r2SCAN and r2SCAN+rVV10 run on BaSm₂Se₄ (Pnma, No. 62) finished: static dielectric constant κ = 15.6
r2SCAN+SOC run on ThO2 (Fm-3m), holes finished: thermoelectric power (TEP) at 300 K with doping of 1e+18 per cubic centimetre = 756 μV/K, thermoelectric power (TEP) at 300 K with doping of 1e+19 per cubic centimetre = 558 μV/K, thermoelectric power (TEP) at 300 K with doping of 1e+20 per cubic centimetre = 361 μV/K, thermoelectric power (TEP) at 300 K with doping of 1e+21 per cubic centimetre = 177 μV/K